[RPBE] pyrochlore La2Hf2O7 (space group Fd-3m): frequency of the highest optical mode at Γ with LO–TO splitting = 713 cm-1
[DFT-PBEsol] Ba2YCu3O7 (space group Pmmm) (remark: the same as without the splitting, since it is a metal in PBEsol): frequency of the highest optical mode at Γ with LO–TO splitting = 578 cm-1
[r2SCAN+D4] zero-dimensional perovskite Cs4PbBr6 (space group R-3c): frequency of the highest optical mode at Γ with LO–TO splitting = 128 cm-1
[r2SCAN+U, with HSE06's ε∞] rock salt NiO: frequency of the highest optical mode at Γ with LO–TO splitting = 593 cm-1, long-wavelength LO phonon frequency ωLO = 593 cm-1 [experiment: zone-centre LO phonon = 573 cm⁻¹]
[B3LYP] zinc blende CuCl (space group F-43m): frequency of the highest optical mode at Γ with LO–TO splitting = 184 cm-1, long-wavelength LO phonon frequency ωLO = 184 cm-1 [experiment: zone-centre LO phonon = 217 cm⁻¹ (single crystal)]
[revPBE+D3] tetragonal AgGaS2: frequency of the highest optical mode at Γ with LO–TO splitting = 393 cm-1
[r2SCAN0] chalcopyrite ZnSnP2 (space group I-42d): frequency of the highest optical mode at Γ with LO–TO splitting = 379 cm-1
[PBE+U] alpha-MoO3 (space group Pnma) (remark: it relaxed far from the starting structure): frequency of the highest optical mode at Γ with LO–TO splitting = 1025 cm-1
[r2SCAN+rVV10] orthorhombic TbMnO3 (remark: with HSE06's ε∞): frequency of the highest optical mode at Γ with LO–TO splitting = 740 cm-1
[PBEsol, harmonic, on the crystal relaxed again in that] K2SO4 (space group Pnma): frequency of the highest optical mode at Γ with LO–TO splitting = 1166 cm-1
[vdW-DF-cx] C (space group Fd-3m) (remark: the same as without the splitting, since it has no polar mode): frequency of the highest optical mode at Γ with LO–TO splitting = 1299 cm-1 [experiment: zone-centre LO phonon = 1330 cm⁻¹ (diamond)]
[DFT (LDA)] ZnAl2O4 spinel (space group Fd-3m): frequency of the highest optical mode at Γ with LO–TO splitting = 825 cm-1
[BEEF-vdW] spinel LiTi2O4 (space group Fd-3m) (remark: the same as without the splitting, since it is a metal in BEEF-vdW): frequency of the highest optical mode at Γ with LO–TO splitting = 616 cm-1
[BLYP] wolframite NiWO4: frequency of the highest optical mode at Γ with LO–TO splitting = 802 cm-1
[B3LYP] NdGaO3 (space group Pnma): frequency of the highest optical mode at Γ with LO–TO splitting = 661 cm-1
[AM05] 1T-TiSe2 (space group P-3m1) (remark: the same as without the splitting, since it is a metal in AM05): frequency of the highest optical mode at Γ with LO–TO splitting = 297 cm-1
[r2SCAN0] monoclinic GaTe (space group C2/m): frequency of the highest optical mode at Γ with LO–TO splitting = 293 cm-1
[vdW-DF-cx] Ta4AlC3 MAX phase (remark: the same as without the splitting, since it is a metal in vdW-DF-cx): frequency of the highest optical mode at Γ with LO–TO splitting = 688 cm-1
[BLYP] wakefieldite-(Nd) (NdVO4): frequency of the highest optical mode at Γ with LO–TO splitting = 896 cm-1
[DFT-r2SCAN] cubic SrTiO3 (space group Pm-3m): frequency of the highest optical mode at Γ with LO–TO splitting = 772 cm-1
[r2SCANh] Sn4As3 (space group R-3m) (remark: the same as without the splitting, since it is a metal in r²SCANh): frequency of the highest optical mode at Γ with LO–TO splitting = 178 cm-1
[B3LYP] zircon-type ScPO4 (space group I41/amd): frequency of the highest optical mode at Γ with LO–TO splitting = 1196 cm-1
[RPBE] magnetite (Fe3O4) (remark: the same as without the splitting, since it is a metal in RPBE): frequency of the highest optical mode at Γ with LO–TO splitting = 581 cm-1
[PBE+U] calcite-type FeBO3 (space group R-3c): frequency of the highest optical mode at Γ with LO–TO splitting = 1302 cm-1